{"formula": "Fe2InCu3S6", "sg": "C2, no. 5", "xc": "r²SCAN", "remark": "not the ground state; doubtful: it includes the strain energy of another functional's geometry", "energy of mixing from CuInS2 and CuFeS2 in the P-4m2 structure [meV/atom]": -137.3}
{"formula": "SnInAg10", "sg": "C2/m, no. 12", "case": "+1.5% biaxial strain in the (001) plane", "xc": "r²SCAN", "mean in-plane stress, positive in tension [GPa]": 0.463}
{"formula": "IrRu5Ti2", "sg": "Amm2, no. 38", "xc": "r²SCAN", "energy of formation [eV/atom]": -0.32}
{"formula": "Mn3Te4", "sg": "R-3m, no. 166", "xc": "HSE", "net moment [μB/atom]": 1.86}
{"formula": "SrNd3N", "sg": "Pm-3m, no. 221", "xc": "r²SCAN", "remark": "doubtful: the run may have ended in a false, metastable or unconverged electronic or spin state", "net moment [μB/atom]": 2.59}
{"formula": "In2SnBr2I2", "sg": "C2/m", "xc": "GGA-PBEsol", "hole mass (harmonic mean over directions) [m_e]": 0.462, "shear modulus (Hill average) [GPa]": 7.10, "Young's modulus (Hill average) [GPa]": 18.82, "Poisson's ratio (Hill average)": 0.325, "longitudinal speed of sound in a polycrystal [km/s]": 2.328}
{"formula": "BaPt4Cd", "sg": "F-43m", "case": "+2% biaxial strain in the (001) plane", "xc": "r²SCAN+SOC", "volume [Å³/atom]": 19.8}
{"formula": "GaNi4Nb", "sg": "P-1, no. 2", "xc": "BEEF-vdW", "remark": "doubtful: the average over energy may be far from the value at the Fermi level itself, and can even change the other way", "density of states within about 0.4 eV of the Fermi level [states/eV per atom]": 0.737}
{"formula": "NaZn2AlS4", "sg": "I-42m", "xc": "GGA-PBEsol", "remark": "doubtful", "hole mass (harmonic mean over directions) [m_e]": 0.531}
{"formula": "ZnZrHf", "sg": "P63/mmc, no. 194", "xc": "GGA-PBEsol", "remark": "without LO-TO splitting", "top optical phonon [cm-1]": 185}
{"formula": "B5N3Sb2", "sg": "Imm2, no. 44", "xc": "GGA-PBEsol", "reflectance at 589 nm [%]": 56.07, "extinction coefficient at 589 nm": 2.724, "refractive index at 193 nm": 1.609, "extinction coefficient at 193 nm": 1.870}
{"formula": "MoSeTe", "sg": "R3m, no. 160", "case": "-1.5% biaxial strain in the (0001) plane", "xc": "vdW-DF-cx", "computed smallest direct gap [eV]": 1.396}
{"formula": "wurtzite MgSe", "case": "+1.5% uniaxial strain along [1-100]", "xc": "PET-OMat-S+D3(BJ) (machine-learned potential)", "remark": "without LO-TO splitting", "top optical phonon [cm-1]": 293}
{"formula": "BaSi2", "sg": "P4332", "case": "+2% biaxial strain in the (111) plane, other dimensions held", "xc": "LDA", "lowest optical phonon at the zone centre (negative if imaginary) [cm⁻¹]": 50.65}
{"formula": "Cd2AgSc", "sg": "Fm-3m, no. 225", "case": "+1.6% biaxial strain in the (111) plane", "xc": "HSEsol", "volume [Å³/atom]": 19.7}
{"formula": "SiGe3S4Se4", "sg": "P1", "xc": "GGA-PBEsol", "transverse speed of sound in a polycrystal [km/s]": 1.875, "elastic Debye temperature [K]": 211.8}